DFT results

According to HSE06, Ir4Hf8As3P [Cm] (at the lattice parameters of Hf8Ni4As3P) has a D(E) averaged from about 0.4 eV below to about 0.4 eV above EF of 0.420 states/eV per atom.

At the PBEsol level, W3Ba6O14 [P3] (remark: doubtful: it relaxed to a cell whose proportions differ from the given one's by over 8%) shows a D(E) averaged from about 0.4 eV below to about 0.4 eV above EF of 0.627 states/eV per atom.

At the HSE06 level, Co6SnTeSe [I4mm] (spins ferromagnetic) shows a D(E) averaged from about 0.4 eV below to about 0.4 eV above EF of 0.185 states/eV per atom, a spin polarization near EF of 5.18 % and a largest on-site spin moment of 1.872 Bohr magnetons.

At the vdW-DF3-opt2 level, TaTe2 [P63/mmc] shows a D(E) averaged from about 0.4 eV below to about 0.4 eV above EF of 0.628 states/eV per atom.

According to PBEsol, Ga2CuTe4 [Ama2] has a D(E) averaged from about 0.4 eV below to about 0.4 eV above EF of 0.349 states/eV per atom and a total energy with respect to the I-42m-ordered phase of -1.413 meV per atom.

At the HSEsol level, ZnCuAg3 [Cm] (on the lattice of ZnAuAg3) shows a D(E) averaged from about 0.4 eV below to about 0.4 eV above EF of 0.237 states/eV per atom.

According to PBEsol, VKCs2Br6 [Fm-3m] (ISPIN = 1) (remark: doubtful: the average over energy may be far from the value at the Fermi level itself, and can even change the other way) has a D(E) averaged from about 0.4 eV below to about 0.4 eV above EF of 0.820 states/eV per atom.

At the PBEsol level, Sn3Cu6AgNi2 [Imm2] (under 20 GPa pressure) shows a D(E) averaged from about 0.4 eV below to about 0.4 eV above EF of 0.350 states/eV per atom.

At the v2-sregTM level, Sc4CSeS2 [F222] shows a D(E) averaged from about 0.4 eV below to about 0.4 eV above EF of 0.373 states/eV per atom.

According to r2SCAN, TaIrP [Pnma] has a D(E) averaged from about 0.4 eV below to about 0.4 eV above EF of 0.621 states/eV per atom.

At the r2SCAN level, Bi2Mn3Sr2O2 [I4/mmm] (ISPIN = 1) shows a D(E) averaged from about 0.4 eV below to about 0.4 eV above EF of 0.979 states/eV per atom.

According to PBEsol, Ni3CoMn4 [Fmm2] has a D(E) averaged from about 0.4 eV below to about 0.4 eV above EF of 1.044 states/eV per atom and a largest on-site spin moment of 2.345 Bohr magnetons.

According to r2SCAN+D3(BJ)-ATM, Ta5MgO12 [C2] (at the lattice parameters of MgV5O12) has a D(E) averaged from about 0.4 eV below to about 0.4 eV above EF of 0.151 states/eV per atom.

At the PBEsol level, Al2Zn2Ti2Hf [Cm] (Cm ordered phase, 50% dissimilar pairs) shows a D(E) averaged from about 0.4 eV below to about 0.4 eV above EF of 0.738 states/eV per atom and a total energy with respect to the Cmmm-ordered phase of 2.702 meV per atom.

At the rev-vdW-DF2 level, Bi10Te3 [R-3m] shows a D(E) averaged from about 0.4 eV below to about 0.4 eV above EF of 0.199 states/eV per atom.

At the AM05 level, Mo2NbHfN4 [P-3m1] (P-3m1 ordered phase, 0% dissimilar pairs) shows a D(E) averaged from about 0.4 eV below to about 0.4 eV above EF of 0.458 states/eV per atom.